DFT results

Crystal, Symmetry, Method, Mean atomic volume [Å³ per atom]
tin ditelluride (SnTe₂), No. 164, rev-vdW-DF2, 32.7